{"compound": "c-BN", "system": "Cr substituting for B (Cr_B), q = +1, 2S = 2, no scattering by free electrons or holes", "method": "r²SCAN + T-matrix and Boltzmann transport", "remark": "this method missed its lab check on dopants that give free carriers; the defect's scattering is probably a little low; leaves out scattering by the defect's spin or reorientation", "phononic thermal conductivity at 300 K with 1 × 10¹⁷ defects per cubic centimeter [W m⁻¹ K⁻¹]": 811, "κL at 300 K with 1 × 10¹⁸ defects/cm³ [W m⁻¹ K⁻¹]": 784, "κL at 300 K with 1 × 10¹⁹ defects/cm³ [W m⁻¹ K⁻¹]": 657, "κL at 300 K with 1 × 10²⁰ defects/cm³ [W m⁻¹ K⁻¹]": 358, "phonon thermal conductivity at 300 K and a defect density of 1 × 10²¹ cm⁻³ [W m⁻¹ K⁻¹]": 117}
{"compound": "CoSi", "space_group": "P213", "system": "free-standing (100) slab, 1.1 nm thick,, 20 at. layers, each face Co/Si-term. and cut 0.87 Å above next Co/Si layer, ordered H(ads) on top face, 5.2 at./nm², T = 300 K, I ∥ higher-conductance in-plane <100>", "method": "r²SCAN", "remark": "not checked against measurements; magnetic here, unlike the bulk, perhaps spuriously; functionals differ widely on its moments", "Sharvin conductance per unit width with EF shifted by -0.2 eV [G₀/nm]": 3.80, "Sharvin conductance per unit width with EF shifted by -0.1 eV [G₀/nm]": 3.18, "Sharvin conductance per unit width with EF shifted by +0.1 eV [G₀/nm]": 3.23, "Sharvin conductance per unit width with EF shifted by +0.2 eV [G₀/nm]": 3.51}
{"compound": "vacancy-compensated Ba-doped Pca2₁ ZrO2, Ba on 3.12% of cation sites and vacancies on 1.56% of O sites", "system": "biaxially strained (+2%) (111) film, single Zr31BaO63 SQS, coherent polarization reversal by exchange of the polar and nonpolar spacer layers", "method": "HSE06 on r²SCAN+rVV10 geometries", "remark": "not checked against measurements", "barrier height for polarization switching [meV per formula unit]": 36.2}
{"compound": "interstitial F at the coincidence interface of RuAl(110) with Ta-terminated WC-type TaN(0001)", "system": "solute coverage 1 atom per 1.51 nm², 6:10 coincidence cell, 24.7° rotation, TaN strained 1.6% and -0.5%", "method": "r²SCAN", "remark": "this method missed its lab check; an idealized interface, with no sites tried inside the TaN; its electronic state is unsure; the host has moments that may be an artifact; the conductor would break within itself first", "change in Griffith work of interfacial separation per solute atom (Rice-Wang, negative if embrittling), solute on the RuAl fracture surface [eV]": -2.42, "W_sep(segregated) − W_sep(clean) per unit area, solute on the RuAl fracture surface [J/m^2]": -0.26}
{"compound": "alpha-Al2O3", "system": "C–O complex (C_Al–O_i), minimum-energy configuration at every charge state", "method": "DD-r²SCAN", "remark": "not checked against measurements", "relaxation volume (charge state -1, electron reservoir at the VBM) [Å3]": 14.6, "V_rel (q = -1, EF = CBM) [Å3]": 6.5, "gradient of formation energy against tensile biaxial strain, (001) plane, charge -1, p-type limit (EF at VBM) [meV/%]": -619, "dE_f/dε for uniaxial stress ∥ [100] (ε > 0 in tension, q = -1, EF = E_VBM, min. over orientations) [meV/%]": -264, "maximum strain derivative of the defect formation energy over orientations, uniaxial tension along [100], charge state -1, Fermi level at the VBM [meV/%]": -153}
{"compound": "isolated neutral Br–Ta atom pair", "system": "lowest-energy electronic solution found, head-on encounter, energy as ECM", "method": "scalar-relativistic r²SCAN", "remark": "not checked against measurements; lacks spin-orbit coupling, which matters here", "distance of closest approach r0 at E = 1 eV [angstrom]": 1.843, "distance of closest approach r0 at E = 3 eV [angstrom]": 1.775, "distance of closest approach r0 at E = 10 eV [angstrom]": 1.631, "distance of closest approach r0 at E = 30 eV [angstrom]": 1.429, "distance of closest approach r0 at E = 100 eV [angstrom]": 1.163}
{"compound": "V_O near the a-Al2O3/a-InGaZnO4 interface", "system": "2.0 Å into the amorphous Al2O3 from interface 1, total charge +1, reaction: H in the O vacancy → the vacancy + H on a nearby anion", "method": "HSE", "remark": "one path at one site in one model; the products have a lower arrangement; not checked against measurements", "activation energy of the reverse reaction [eV]": 0.98, "energy difference between final and initial states, E_f − Ei [eV]": 1.28}
{"compound": "Hf-doped InGaZnO4 (R3m, 6.25% of In sites, 7.7×10²⁰ cm⁻³)", "system": "crystal with Ga and Zn in separate layers, periodic array of neutral dopants, at the undoped r2SCAN lattice, site symmetry 3m, no spin-orbit coupling", "method": "TASK on r²SCAN geometries", "remark": "not checked against measurements; another form is close in energy, and other methods may prefer it", "n/ND": 1}